Within ωB97M-V/SMD//B3LYP-D4 with no outer waters, aqueous [Ti(NH3)(OH)(H2O)4]²⁺ (octahedral, doublet) is found to have a Ti–N(ammine) Wiberg bond order of 0.38, a WBI(Ti–OH) of 1.04, a minimum Ti–water Wiberg bond order of 0.27 and a maximum titanium–water bond order (Wiberg) of 0.36.
the V_O + 2H defect close to the β-Ga2O3(-201)/amorphous Al2O3 interface (3.3 Å into the β-Ga2O3 from interface 1) was studied in HSE06 (remark: one site in one model; not checked against measurements), where its binding energy (positive if bound) relative to 2 separate atoms of interstitial H 4.3 Å into the β-Ga2O3 (Fermi level at the CBM of β-Ga2O3) equals 1.68 eV.
polar orthorhombic (Pca21) Hf0.5Zr0.5O2 (clamped to the polar phase's (101) plane at -1% biaxial strain, in its own lowest orientation, one quasi-random Hf16Zr16O64 cell) was studied in PBEsol (remark: not checked against measurements), where its energy difference from the polar Pca2_1 film, E − E_film(Pca2_1) equals 0.0 meV per formula unit.
Within PBEsol on HSE06 geometries, a Na interstitial defect complexed with an Al atom occupying a Si lattice site (Na_i–Al_Si) in alpha-quartz silicon dioxide (space group P3_221, no. 154) (charge +1, spin 1/2, about C1 symmetry, nucleus: Al with 4 O at 1.68 to 1.81 Å, part of the defect, 1.81 Å from the atom with the most spin) (remark: HSE06, which gave the structure, may spread the hole too far; the isotropic part lacks core polarization) is found to have an isotropic ²⁷Al HFCC of -20.5 MHz and an axial part b of the aluminum-27 hyperfine interaction (A∥ = A_iso + 2b) of 0.38 MHz.
An Al atom (bonded to 5 O at 1.74 to 1.90 Å; 2.5 Å from the defect's centre; 4.8 Å into the amorphous Al2O3 from the interface) at an O vacancy (charge +2; 3.7 Å into the amorphous Al2O3 from the interface) in a stack of amorphous Al2O3 on amorphous SiO2 was studied in HSE06 (remark: one small model of the interface; includes a wider rearrangement of the stack), where its q_IAO(Al) in the ground state equals 1.33 e.
Ir at the Σ5 (310)[001] symmetric tilt grain boundary in bcc Mo (one solute atom per 0.78 nm²) was studied in RPBE (remark: only its sign in r2SCAN was checked against measurements), where its Rice-Wang change in cleavage work per impurity atom (negative when embrittling), impurity at its minimum-energy site on either cleaved surface equals -0.33 eV.
A pair of hydrogen and oxygen interstitials in metallic rhodium (space group Fm-3m, no. 225) (108-site supercell, 4.12 Å apart, sharing no host neighbours, H beside 6 Rh, O beside 4 Rh) was studied in RPBE on rescaled r2SCAN geometries (remark: not checked against measurements), where its binding energy (positive for attraction) equals 0.009 eV.
Within r2SCAN, Cu on In's site in InAl3As4 (space group P-43m) (an ordered alloy) (remark: this charge state isn't settled) is found to have a QTAIM charge of the Cu atom with the defect in the +1 charge state of 0.32 e and a QTAIM charge of the Cu atom with the defect in the 0 charge state of 0.32 e.
A Sb substitutional complexed with an Au substitutional (SbSi–AuSi) in diamond cubic elemental silicon (charge +1, spin 1/2, about Cs symmetry, nucleus: Au with 3 Si at 2.41 to 2.42 Å and 1 Sb at 2.61 Å, part of the defect, 2.42 Å from the atom with the most spin) was studied in PBEsol on HSE06 geometries (remark: transition-metal guests' couplings missed their lab check; the ground state is unsure), where its A_iso(¹⁹⁷Au) equals -10.3 MHz and its b(¹⁹⁷Au) (A_∥ = A_iso + 2b) equals 15.0 MHz.
Within optB88-vdW//rev-vdW-DF2, the formation of SiN(CH3)2* and an adsorbed bromine atom from SiBrN(CH3)2* on silicon-terminated C49-type TiSi2(021) (Miller indices for a < c < b) (remark: the same calculation in rev-vdW-DF2 missed its lab check) is found to have a transition-state energy relative to the adsorbed reactant of 0.45 eV.
Within binary-encounter-Bethe (BEB) theory on G0W0 levels//ωB97X-D3(BJ), gaseous WH2Cl (name: chlorodihydridotungsten) (remark: not checked against measurements) is found to have an electron-impact TICS at 70 eV of 10.4 Å², an electron-impact TICS at 100 eV of 9.88 Å², an electron-impact TICS at 200 eV of 7.57 Å², an electron-impact TICS at 500 eV of 4.33 Å² and an electron-impact TICS at 1000 eV of 2.60 Å².
The reaction Ge2H6(g) → GeH3* + GeH3* (dissociative adsorption; GeH3 goes to the Ge atom and GeH3 to the P atom) at the two atoms of one dimer (bare Ge and bare P) on otherwise H-covered Ge(001)-2×1 (2.56 nm² cell) was studied in r2SCAN+rVV10, where its zero-point energy correction to the activation energy from the adsorbed state equals -0.06 eV, its ΔZPE of the transition state relative to the separated reactants equals -0.05 eV, its change in the pre-reaction adsorption energy on including ZPE equals 0.01 eV and its ZPE(product) − ZPE(separated reactants) equals 0.02 eV.
Hf0.5Zr0.5O2:(Zn,W) in the polar Pca2₁ phase, on 6.25% and 6.25% of cation sites respectively (stress-free, one quasi-random Hf14Zr14Zn2W2O64 cell, lowest unconstrained path found for polarization reversal in 32 formula units) was studied in r2SCAN (remark: not checked against measurements), where its activation barrier for ferroelectric switching equals 25.8 meV per formula unit.
Within HISS, a Tc atom occupying a Si lattice site (TcSi) in beta-trisilicon tetranitride (space group P6_3/m, no. 176) (net spin 1 μB at charge -2 and 0 μB at charge -3, in a metastable form at charge -3) (remark: one charge is never the lowest (negative U); a lower electronic state was found; such values missed their lab check) is found to have a vertical defect-to-conduction-band transition energy, initial charge -3 of 1.23 eV and a vertical emission energy for radiative capture of a hole by the defect in charge state -3 of 5.40 eV.
A Ga atom (bonded to 4 O; to 5 O without the defect; 3.63 Å from the defect) at interstitial H (charge -1; as H on metal; nearest metals Zn at 1.6 Å, In at 1.9 Å, Zn at 2.5 Å, Ga at 3.5 Å and Ga at 3.5 Å) in am-InGaZnO4 was studied in LAK on r2SCAN geometries (remark: such values missed their lab check; a learned potential made the glass; usually not the lowest form at this charge), where its ⁷¹Ga quadrupole coupling C_Q (eQV_zz/h) equals -24.3 MHz.
Within G0W0@ωB97X-D3(BJ)//ωB97X-D3(BJ), gaseous Mo(MeCp)(CO) (name: carbonyl(methylcyclopentadienyl)molybdenum) (remark: not checked against measurements; a ground state's spin is unsure) is found to have a binding energy of occupied level 13, counted from the highest, with levels of like energy grouped of 14.6 eV, a binding energy of occupied level 14, counted from the highest, with levels of like energy grouped of 16.9 eV, a binding energy of occupied level 15, counted from the highest, with levels of like energy grouped of 17.0 eV, a binding energy of occupied level 16, counted from the highest, with levels of like energy grouped of 17.8 eV, a binding energy of occupied level 17, counted from the highest, with levels of like energy grouped of 18.2 eV and a binding energy of occupied level 18, counted from the highest, with levels of like energy grouped of 21.5 eV.
CH2F2 on clean monoclinic HfO2(-111) (coverage 0.76 per nm², intact) was studied in rev-vdW-DF2//r2SCAN+rVV10 (remark: not checked against measurements), where its adsorbate binding energy E_b (more negative = stronger binding) equals -0.65 eV.
rhodium interstitial in amorphous Ta3N5 (charge +2, Fermi level at mid-gap, mean over cells' lowest sites) was studied in HSE06 on r2SCAN geometries (remark: not checked against measurements; a learned potential made the glass), where its insertion energy relative to an isolated Rh atom equals -5.24 eV.
solid Os(C18H30)(cod) (C18H30 has SMILES CCc1c(CC)c(CC)c(CC)c(CC)c1CC) (molecular crystal, space group P-1, 2 formula units per primitive cell, hypothetical packing copied from the Ru analogue) was studied in rev-vdW-DF2, where its mean r(Os–C) equals 2.222 Å, its nearest H–H distance between neighbouring molecules equals 2.07 Å, its nearest C–H distance between neighboring molecules equals 2.75 Å and its nearest C–C distance between neighbouring molecules equals 3.55 Å.
Within optB88-vdW//rev-vdW-DF2, adsorbed CH2C → adsorbed CHC + adsorbed H on θ-CuAl2(101) with Al/Cu termination (remark: not checked against measurements; the surface itself rearranges) is found to have a reaction energy for separately adsorbed reactants and products of 0.40 eV.
The reaction C5H5* → C5H4* + H* (ligand's decomposition on a metal; following CpH → C5H5* + H) on clean Al(111) (1.10 nm² cell) was studied in transition-state theory on RPBE//r2SCAN+rVV10 (remark: a lower path may exist), where its log10(k/s⁻¹) at 100 °C equals -12.1, its log10(k/s⁻¹) at 200 °C equals -6.6, its log10(k/s⁻¹) at 300 °C equals -3.1 and its log10(k/s⁻¹) at 400 °C equals -0.6.
Within PBEsol, a single Bi adatom at a square-microfacet (A-type) step on the Pt(111) surface (remark: the same calculation in r2SCAN+rVV10 missed its lab check on metal adatoms) is found to have an adsorption energy of the adatom attached to the step from the lower terrace, free-atom reference (negative = bound) of -5.493 eV.
Within DD-r2SCAN, a Ta atom occupying a Hf lattice site complexed with a Mg atom occupying a Hf lattice site (TaHf–MgHf) in ordered Hf0.5Zr0.5O2 (space group Pc, no. 7) (an ordered alloy, in its lowest form at each charge) (remark: not checked against measurements) is found to have a relaxation volume of the defect with charge -2, electron chemical potential at the VBM of 1.2 Å^3 and a relaxation volume in charge state -2 with the Fermi level at the conduction band minimum of -3.1 Å^3.
Within PBEsol, the close-packed B-type step (triangular microfacet) on the Ti-terminated (111) surface of titanium mononitride (space group Fm-3m, no. 225) (unreconstructed, one layer high, from the vicinal (332) surface with terraces 13.8 Å wide, lowest-energy edge termination in PBEsol at midway chemical potentials, whose least coordinated atom is Ti with 3 neighbours, with 0.67 more N atoms per period than the crystal and its terraces would have, for the N atom with 4 neighbours within 2.53 Å) is found to have an atomic shift from the bulk-truncated position perpendicular to the vicinal plane (positive toward the vacuum) of -0.07 Å and an average bond length change relative to bulk of -4.5 %.